{"compound": "alpha-quartz silica", "system": "Be_Si, charge -1, spin 1/2, about C1 symmetry, nucleus: O with 2 Si at 1.61 to 1.62 Å, 2.66 Å from the atom with the most spin", "method": "DD-PBE0 on HSE06 geometries", "Fermi contact hyperfine coupling a_iso of ¹⁷O [MHz]": -7.31, "anisotropic ¹⁷O hyperfine coupling constant b (A∥ = a + 2b) [MHz]": -1.78, "¹⁷O CQ [MHz]": -5.68, "Voronoi spin population of the atom [electrons]": 0.009}